Computed values

With HSE06 on r2SCAN geometries, we obtain for the 24 Ga atoms in a-In–Ga–Zn–O with cation ratio In:Ga:Zn = 3:2:1 (undefected host, quenched structure no. 5) (remark: such values missed their lab check; a learned potential made the glass) a mean absolute C_Q(⁷¹Ga) (all sites) of 15.0 MHz, a mean absolute ⁷¹Ga quadrupolar coupling constant C_Q over the 17 sites coordinated by 4 O atoms of 13.5 MHz and a mean absolute ⁷¹Ga quadrupolar coupling constant C_Q over the 5 sites coordinated by 5 O atoms of 19.7 MHz.

Calculations on the 12 Ga atoms in amorphous In-Ga-Zn oxide (In:Ga:Zn = 1:1:4) (defect-free, quenched sample 5) with r²SCAN (remark: such values missed their lab check; a learned potential made the glass) yield a mean absolute C_Q(⁷¹Ga) (all sites) of 12.0 MHz.